1. CrTcI₆ in #84: r²SCAN+rVV10 magnetic moment 0.12 μB per atom
2. NaNi₃TlS₂ in #166: r²SCAN+rVV10 magnetic moment 0.00 μB per atom
3. YOBr in Cmcm: r²SCAN+D3 magnetic moment 0.00 μB per atom
4. Ba2CuF6 in Cmce: DFT-PBEsol (remark: the magnetic order is undecided) magnetic moment 0.11 μB per atom
5. ZnPtO₃ in #148: r²SCAN+rVV10 magnetic moment 0.00 μB per atom
6. AlTiTaO₆ in #8: DFT-r2SCAN magnetic moment 0.00 μB per atom
7. Ir₅Cd₂ZnB₂ in #127: DFT-PBE magnetic moment 0.00 μB per atom
8. Zr4Sb5 in P63/mcm: r²SCAN+rVV10 magnetic moment 0.00 μB per atom
9. Lu₂Po₂S in #166: HSE06+D3 magnetic moment 0.00 μB per atom
10. Cs₅CuSb₂ in #166: DFT-r2SCAN magnetic moment 0.00 μB per atom
11. LiBeP in #129: DFT-HSE06 magnetic moment 0.00 μB per atom
12. Cs₂O₂ in #64: DFT-r2SCAN magnetic moment 0.00 μB per atom